Computed values

At the r2SCAN level, a Zn atom (bonded to 4 O; 2.52 Å from the defect) at interstitial H (charge -1; as a hydroxyl; nearest metals Ga at 2.4 Å, Zn at 2.4 Å, Zn at 2.5 Å, Zn at 2.6 Å and Zn at 2.7 Å) in amorphous Ga-Zn oxide (Ga:Zn = 1:2) (remark: such values missed their lab check; a learned potential made the glass; metals trap two of the electrons, and in HSE06 such forms are almost never as stable as charge +1) shows an electric quadrupole interaction constant C_Q(⁶⁷Zn) of 18.5 MHz and a η (EFG) of 0.52.
At the r2SCAN with semicore states level, a Zn atom (bonded to 4 O at 1.92 to 2.13 Å) in amorphous Ga-Zn oxide (Ga:Zn = 1:5) (defect-free, quenched sample 4) (remark: such values missed their lab check; a learned potential made the glass) shows an electric quadrupole interaction constant C_Q(⁶⁷Zn) of 20.6 MHz.
At the r2SCAN level, a Zn atom (bonded to 3 O; 3.34 Å from the defect) at interstitial H (charge +1; as a hydroxyl; nearest metals Zn at 2.4 Å, Zn at 2.4 Å, Zn at 2.6 Å, In at 2.6 Å and In at 2.9 Å) in amorphous In-Zn mixed oxide with a molar In-to-Zn ratio of 1:3 (remark: such values missed their lab check; a learned potential made the glass) shows an electric quadrupole interaction constant C_Q(⁶⁷Zn) of 53.3 MHz and a η (EFG) of 0.21.
According to r2SCAN, a Zn atom (bonded to 4 O; 2.31 Å from the defect) at an O vacancy holding one H (charge +1; as H on metal; the missing O was bonded to 4 Zn; nearest metals Zn at 1.9 Å, Zn at 2.0 Å, Zn at 2.2 Å, Zn at 2.3 Å and Zn at 2.7 Å) in amorphous In-Zn oxide (In:Zn = 1:5) (remark: such values missed their lab check; a learned potential made the glass; the sign means little, as η is near 1) has an electric quadrupole interaction constant C_Q(⁶⁷Zn) of -27.1 MHz and a η (EFG) of 0.93.
According to r2SCAN, a Zn atom (bonded to 4 O; 2.52 Å from the defect) at interstitial H (charge +1; as a hydroxyl; nearest metals Zn at 2.5 Å, In at 2.6 Å, Zn at 2.6 Å, Zn at 2.6 Å and In at 3.0 Å) in amorphous In-Zn oxide (In:Zn = 1:2) (remark: such values missed their lab check; a learned potential made the glass; includes a lasting rearrangement of the glass) has an electric quadrupole interaction constant C_Q(⁶⁷Zn) of 26.4 MHz and a η (EFG) of 0.12.